When Cu5Ge [R32] is calculated with DFT-PBEsol, the formation enthalpy is 0.0 eV per atom.
When KSbTe2 [R3m] is calculated with DFT-r2SCAN, the formation enthalpy is -0.6 eV per atom.
We ran MS-PBEl on FeGeF6 [R-3] (remark: doubtful: it includes the strain energy of another functional's geometry) and found that its formation enthalpy is -2.2 eV per atom.
When YFe2SiP [I4mm] is calculated with RPA@r2SCAN, the formation enthalpy is -0.8 eV per atom.
When VW2MoSi8 [Cmmm] is calculated with optB86b-vdW, the formation enthalpy is -0.4 eV per atom.
When La2Ru4ZnSi3 [P-4m2] is calculated with DFT-PBEsol, the formation enthalpy is -0.6 eV per atom.
When B3PN2 [Cmcm] is calculated with RPA@r2SCAN, the formation enthalpy is -0.6 eV per atom.
We ran MACE-MPA-0 (machine-learned potential) on TaNbN [P31m] and found that its formation enthalpy is -0.9 eV per atom.
When Lu2PtAl [Amm2] is calculated with BEEF-vdW, the formation enthalpy is -0.8 eV per atom.
When GaSc2Au [Fm-3m] is calculated with DFT-r2SCAN, the formation enthalpy is -0.8 eV per atom.
When Sc2AuAl [P4/mmm] is calculated with AM05, the formation enthalpy is -0.6 eV per atom.
We ran DFT (LDA) on Pt3Ni2Cu [P4/mmm] (remark: doubtful) and found that its formation enthalpy is -0.1 eV per atom.
We ran DFT-HSE06 on La2Se3 [Fddd] and found that its formation enthalpy is -2.2 eV per atom. Experiment gives La2Se3 (cubic, I-43d) a formation enthalpy of -933 kJ/mol (298 K).
We ran r2SCAN+rVV10 on LaPtNiGa [R3m] and found that its formation enthalpy is -0.8 eV per atom.
When AlInTe2 [I222] is calculated with DFT-HSE06, the formation enthalpy is -0.3 eV per atom.
When SrGeF6 [R-3m] is calculated with DFT-r2SCAN, the formation enthalpy is -3.3 eV per atom.
We ran mBEEF on FrAlTe2 [P63/mmc] and found that its formation enthalpy is -0.7 eV per atom.
We ran PET-OMAD-S (machine-learned potential) on EuGe2-type barium disilicide and found that its formation enthalpy is -0.4 eV per atom. In experiments on BaSi2 (Pnma), the formation enthalpy is -36.6 kcal/mol (298 K).
We ran DFT-PBEsol on MgPbSeS [P1] (remark: doubtful: it relaxed to a cell whose proportions differ from the given one's by over 8%) and found that its formation enthalpy is -0.9 eV per atom.
When BaSrCa2Ge2 [Pmn21] is calculated with DFT-r2SCAN, the formation enthalpy is -0.7 eV per atom.
When Nb6RhGa [Pm-3] is calculated with DFT-r2SCAN, the formation enthalpy is -0.3 eV per atom.
We ran DFT-PBEsol on SrGeP [P4/nmm] and found that its formation enthalpy is -0.7 eV per atom.
We ran DFT (LDA) on YCoSi [P4/nmm] (remark: doubtful: it includes the strain energy of another functional's geometry) and found that its formation enthalpy is -0.8 eV per atom.
When Lu2Ga2SiGe3O14 [C2/m] is calculated with DFT-PBEsol, the formation enthalpy is -2.3 eV per atom.